When Pb2MgTeO6 (R-3) is calculated with HSE06, the calculated E_g (direct) is 4.35 eV, the ρ is 8.64 g/cm^3 and the formation energy with respect to competing phases is 21 meV atom⁻¹.
We ran HSE06 on LuCoTeO6 (P312, #149) and found that its calculated E_g (direct) is 4.70 eV.
When Sr4As2O (I4/mmm, #139) is calculated with HSE06, the calculated E_g (direct) is 1.91 eV, the ρ is 4.47 g/cm^3 and the formation energy with respect to competing phases is -39 meV atom⁻¹.
In the lab, NaReO4 (I41/a) shows a density of 5.24 g/cm³. When scheelite sodium perrhenate is calculated with HSE06, the calculated E_g (direct) is 5.40 eV, the calculated fundamental gap including spin–orbit effects is 5.35 eV and the ρ is 5.22 g/cm^3.
We ran PBE on Cs3CuO3 (R3) and found that its calculated E_g (direct) is 0.83 eV.
We ran r²SCAN on KUNbO6 (Pbcm) and found that its calculated E_g (direct) is 2.71 eV.
When RbTlAu2Br6 (P21/m, #11) is calculated with r2SCAN+rVV10, the calculated E_g (direct) is 0.56 eV.
When Na2Al2As2O (P-6m2, #187) (non-spin-polarized) is calculated with r²SCAN, the calculated E_g (direct) is 2.18 eV.
When MnFeO2(OH)2 (Fdd2, #43) is calculated with r²SCAN, the calculated E_g (direct) is 1.08 eV.
When AgBiOI2 (P21/m, #11) is calculated with HSE06, the calculated E_g (direct) is 1.39 eV.
When magnesium indium selenide (MgIn2Se4) (I-42m, #121) is calculated with HSE06, the calculated E_g (direct) is 1.99 eV.
We ran r²SCAN on GdBi2O4F (P4/mmm, #123) and found that its calculated E_g (direct) is 1.49 eV.
When chlorotrifluorosilane (SiClF3) (R3m, #160) is calculated with r2SCAN+D4, the calculated E_g (direct) is 7.28 eV.
When lutetium oxyhydroxide (LuO(OH)) (R3m, #160) is calculated with HSE06, the calculated E_g (direct) is 6.35 eV.
Experimentally, NaBr (Fm-3m) has a band gap of 7.7 eV (single crystal) and a density of 3.205 g/cm³ (rock salt, 295 K, X-ray density). When rock-salt sodium bromide (Fm-3m, #225) is calculated with r2SCAN0, the calculated E_g (direct) is 6.57 eV, the ρ is 3.26 g/cm^3 and the formation energy with respect to competing phases is -472 meV atom⁻¹.
We ran r²SCAN on Li2MgS2 (P-3m1, #164) and found that its calculated E_g (direct) is 4.57 eV.